First-principles data

- Ru<sub>2</sub>N [P6<sub>3</sub>/mmc, hexagonal]: HSE06 density of states within about 0.2 eV of the Fermi level 0.714 states/eV per atom
- NiCu<sub>2</sub>Pt [P4/mmm, tetragonal]: LDA density of states within about 0.2 eV of the Fermi level 1.224 states/eV per atom, mean Fermi velocity 2.775 10⁵ m/s
- YVIr2Al [I-4m2]: HSE06 density of states within about 0.2 eV of the Fermi level 0.900 states/eV per atom
- ordered Hf<sub>0.25</sub>Zr<sub>0.75</sub> [Pmm2, orthorhombic]: SOGGA density of states within about 0.2 eV of the Fermi level 1.019 states/eV per atom
- ordered GaAs<sub>0.2</sub>Sb<sub>0.8</sub> [R3m, rhombohedral]: r2SCAN density of states within about 0.2 eV of the Fermi level 0.028 states/eV per atom
- BSi2Sb [I-42d]: r2SCAN density of states within about 0.2 eV of the Fermi level 0.041 states/eV per atom, shear modulus (Hill average) 76.09 GPa, Young's modulus (Hill average) 181.2 GPa, elastic constant C11 181.0 GPa, elastic constant C12 54.41 GPa, elastic constant C13 60.46 GPa
- 1T-tantalum disulphide, under uniaxial strain of +3.6% in the [11-20] direction, other dimensions fixed: r2SCAN+D3(BJ) density of states within about 0.2 eV of the Fermi level 0.550 states/eV per atom, mean Fermi velocity 5.055 10⁵ m/s, energy relative to the unstrained cell 12.69 meV/atom, uniaxial stress, positive in tension 5.587 GPa
- Ta<sub>2</sub>WTi [F-43m, cubic]: r2SCAN density of states within about 0.2 eV of the Fermi level 1.363 states/eV per atom, mean Fermi velocity 4.879 10⁵ m/s, shear modulus (Hill average) 57.94 GPa, Young's modulus (Hill average) 158.7 GPa, elastic constant C11 266.4 GPa, elastic constant C12 170.0 GPa